First-principles data

[HSE06] carbon vacancy close to the interface between a SiO2 overlayer and 4H-SiC(1-100), in 4H-SiC, 5.6 Å from interface 1, site coordinated by 4 Si (remark: one site in one model; this method missed its lab check): effective correlation energy U_eff at charge state -1 = 0.08 eV